First-principles data

Compound; Space group; Functional; Remark; Energy of formation [eV per atom]; experiment
Rb2ZnCdOSe2; Cm; r2SCAN meta-GGA; -; -1.23; -
β-MoO3; P21/c; DFT (PBEsol); doubtful; -1.98; MoO3 (molybdite, Pnma): formation enthalpy -745.2 kJ/mol, or -1.931 eV/atom (298 K)
RhRuScZr; F-43m; r2SCAN meta-GGA; -; -0.87; -
Ti3AgN; P63/mmc; AM05; doubtful: it includes the strain energy of another functional's geometry; -0.76; -